an O vacancy with added S near the interface of amorphous Al2O3 on amorphous InGaZnO4, 1.2 Å into the amorphous Al2O3 from interface 1 | DFT-HSE06 (remark: one site in one model; includes a wider rearrangement of the stack; not checked against measurements) | binding energy (positive if bound) relative to a free S atom (charge +1 before and after) 2.54 eV | binding energy (positive if bound) relative to a free S atom (charge 0 before and after) 4.10 eV
model 2 of the a-SiO2/a-InGaZnO4 interface with a nearby O vacancy and added S, 1.2 Å from interface 1 on the amorphous InGaZnO4 side | HISS (remark: one site in one model; the defect moves or rebonds away from this site; a nearby site is lower; a lower structure may be missing; its depth differs with its charge; not checked against measurements) | binding energy (positive if bound) relative to a free S atom (charge +2 before and after) 2.13 eV | binding energy (positive if bound) relative to a free S atom (Fermi level at the VBM of amorphous InGaZnO4) 2.13 eV | binding energy (positive if bound) relative to a free S atom (Fermi level at mid-gap of amorphous InGaZnO4) 2.13 eV